With PBEsol, we obtain for BaSr2Ti3O9 in P4/mmm (-1.5% uniaxial strain along [110]) a m_e* of 0.54 m_0.
Calculations on YScGa2N4 in R3m with optB88-vdW yield a m_e* of 0.32 m_0.
Calculations on grattarolaite (Fe3PO7) (+2.4% biaxial strain in the (0001) plane, other dimensions held) with PBE (remark: not the ground state; doubtful) yield a m_e* of 2.97 m_0.
Calculations on beta-tin nitride in P6_3/m with LDA (remark: doubtful: the gap is so narrow that the bands may be inverted) yield a m_e* of 0.09 m_0.
Calculations on Ga3AlO6 in Cm (+1.2% uniaxial strain along [100]) with PBE yield a m_e* of 0.28 m_0.
With mBJ, we obtain for K2MgSnO4 in F-43m a m_e* of 0.57 m_0.
With r2SCAN, we obtain for chalcopyrite silver gallium telluride a m_e* of 0.08 m_0.
Calculations on NaSbTe2 in P3m1 with PBEsol yield a m_e* of 0.16 m_0.